Calculated properties

C replacing O paired with Mg replacing Si (C(O)–Mg(Si)) in alpha-quartz silicon dioxide (C1-symmetric defect with net charge +1) was studied in HSE06 at r2SCAN's lattice, where its shortest C–O bond length at the defect (72-site supercell, single k-point) equals 1.343 Å.